| crystal | system | theory | remark | result |
|---|---|---|---|---|
| free sheet of graphene | one impact of a neutral 50 eV Ar atom, projectile launched 55° from the normal, aimed to miss one top-layer carbon atom by 1.92 Å and another by 1.27 Å, 0 K substrate, depths taken from the highest host atom, negative above it | r2SCAN molecular dynamics | one trajectory, not a mean | projectile kinetic energy E$_k$ at time 26.5 fs 36.18 eV; projectile kinetic energy E$_k$ at time 27.4 fs 35.09 eV; projectile kinetic energy E$_k$ at time 36.5 fs 26.95 eV; projectile kinetic energy E$_k$ at time 54.1 fs 23.66 eV; projectile kinetic energy E$_k$ at time 72.1 fs 24.43 eV; projectile kinetic energy E$_k$ at time 84.1 fs 24.52 eV |
| H/Si(111) at 1 ML on top Si sites with 7.8 H atoms per nm² swapped for F | one impact of a neutral 25 eV Ar atom, impinging normally, impact parameters 1.72 Å (F, 1.6 Å above the top) and 1.72 Å (Si, at the top), slab 0 K, depth below the host's uppermost atom, negative if above | r2SCAN molecular dynamics | one trajectory, not a mean | projectile kinetic energy E$_k$ at time 1.2 fs 25.02 eV; projectile kinetic energy E$_k$ at time 7.1 fs 24.93 eV; projectile kinetic energy E$_k$ at time 13 fs 24.24 eV; projectile kinetic energy E$_k$ at time 19.1 fs 22.25 eV; projectile kinetic energy E$_k$ at time 25.5 fs 20.02 eV; projectile kinetic energy E$_k$ at time 32.4 fs 15.55 eV |
| adsorbate-free monoclinic HfO$_2$(-111) | one impact of a neutral 25 eV C atom, 0° off-normal, 0 K slab, initial line of flight 0.80 Å from O (z = 1.2 Å) and 1.59 Å from Hf (z = 1.2 Å), depth z positive into the slab from the outermost host atom | r2SCAN molecular dynamics | the total energy wasn't well conserved; one trajectory, not a mean | projectile kinetic energy E$_k$ at time 0.4 fs 25.13 eV; projectile kinetic energy E$_k$ at time 3.6 fs 25.31 eV; projectile kinetic energy E$_k$ at time 6.7 fs 25.54 eV; projectile kinetic energy E$_k$ at time 9.8 fs 25.68 eV; projectile kinetic energy E$_k$ at time 12.9 fs 25.48 eV; projectile kinetic energy E$_k$ at time 16 fs 19.28 eV |
| amorphous Al$_2$O$_3$ (bare surface) | one impact of a neutral 25 eV Ar atom, 0° off-normal, 0 K slab, initial line of flight 0.79 Å from O (z = 0.6 Å) and 0.88 Å from Al (z = 1.2 Å), depth z positive into the slab from the outermost host atom | r2SCAN molecular dynamics | one trajectory, not a mean; a learned potential made the glass | projectile kinetic energy E$_k$ at time 56.5 fs 1.54 eV; projectile kinetic energy E$_k$ at time 78 fs 1.67 eV; projectile kinetic energy E$_k$ at time 99.2 fs 1.71 eV; projectile kinetic energy E$_k$ at time 122.4 fs 1.71 eV; projectile kinetic energy E$_k$ at time 143.9 fs 1.72 eV; projectile kinetic energy E$_k$ at time 167 fs 1.72 eV |
| unhydroxylated α-quartz SiO$_2$(0001) terminated by siloxane bridges | one impact of a neutral 50 eV Ar atom, 0 K slab, normal-incidence trajectory whose line lies 1.66 Å from one O at the top and 1.59 Å from another O 0.2 Å under the top, taken at the projectile's force maximum | r2SCAN molecular dynamics | the total energy wasn't well conserved; one trajectory, not a mean | projectile kinetic energy 20.38 eV |